Calculations on 2H-TaS2 [P63/mmc] (ε_[11-20] = -1.5%, uniaxial) with BEEF-vdW yield a theoretical VBM–CBM gap of 0.00 eV.

Calculations on MgSF [C2/m] with HSE06 yield a ΔH_f of -2.20 eV per atom.